Simulation summary

- ordered W<sub>0.5</sub>Mo<sub>0.5</sub>N [P3m1, no. 156]: PET-OMAD-S (machine-learned potential) bulk modulus 274 GPa
- magnesium sulfide (MgS) [P6<sub>3</sub>mc, no. 186], +1% isotropic strain within the (0001) plane: DFT-LDA mean electron mass 0.25 electron masses
- IrCo<sub>3</sub> [Cmmm, no. 65], -3% isotropic strain within the (001) plane: DFT (PBEsol) volume 11.0 Å³ per atom
- Au2Cs2Br5I [Fmm2, orthorhombic]: PET-OMat-S (machine-learned potential) energy of formation -1.01 eV per atom
- MoSTe, isolated sheet, -2% uniaxial strain along the shortest lattice vector: DFT (PBEsol) energy relative to the unstrained cell 4.660 meV/atom, uniaxial stress, positive in tension -2.409 N/m
- ordered W<sub>0.75</sub>Mo<sub>0.25</sub>Si<sub>2</sub> [C2/m, no. 12], +1.5% isotropic strain within the (010) plane: DFT (PBEsol) lattice constant a 9.172 Å, lattice constant b 9.010 Å, lattice constant c 4.585 Å, density 8.814 g/cm³, mean distance to the nearest neighbour 2.604 Å, shortest distance from Si to its first shell of neighbours 2.602 Å
- Sc<sub>3</sub>Mn<sub>3</sub>B [Fd-3m, no. 227]: DFT (PBE) lattice constant a 12.27 Å
- calcium chloride (CaCl<sub>2</sub>) [Pnnm, no. 58], using the CaBr<sub>2</sub> cell parameters: DFT (PBEsol) computed band gap 5.04 eV [lab value: unstrained CaCl2 (Pnnm): band gap = 10.5 eV (single crystal, XPS and quantum yield)]
- ordered Si<sub>0.5</sub>Ge<sub>0.5</sub>S<sub>0.25</sub>Se<sub>1.75</sub> [Cm, no. 8]: rev-vdW-DF2 mean distance from the Si site to its 6 nearest neighbours 2.475 Å
- CsCl-type CoSi [Pm-3m]: DFT (PBEsol) net moment 0.22 μB per atom
- Hf3N2 [R3m], +1.5% biaxial strain in the (0001) plane: DFT (PBE) volume 14.3 Å³ per atom
- Fe2ZrSi2 [I4/mmm]: DFT (PBEsol) density of states within about 0.2 eV of the Fermi level 0.759 states/eV per atom